Computed values

crystal & symmetry & theory & result \\
\hline
La$_{2}$Ir$_{5}$B$_{4}$ & Fmmm & DFT (r2SCAN) & elastic constant (C44) 105 GPa; elastic constant (C55) 122 GPa; elastic constant (C66) 107 GPa \\
Y$_{5}$P$_{4}$Se & Immm & DFT (r2SCAN) & elastic constant (C44) 50.0 GPa; elastic constant (C55) 88.7 GPa; elastic constant (C66) 50.4 GPa \\
Ca$_{2}$GeTe$_{3}$ & Immm & r2SCAN+rVV10 & elastic constant (C11) 80.2 GPa; elastic constant (C12) 10.9 GPa; elastic constant (C13) 40.9 GPa; elastic constant (C22) 115 GPa; elastic constant (C23) 11.6 GPa; elastic constant (C33) 82.9 GPa \\
CsSbF$_{6}$ & R-3 & DFT (r2SCAN) & elastic constant (C11) 31.5 GPa; elastic constant (C12) 9.1 GPa; elastic constant (C13) 4.5 GPa; elastic constant (C33) 32.7 GPa; elastic constant (C44) 2.9 GPa; elastic constant (C14) -0.4 GPa \\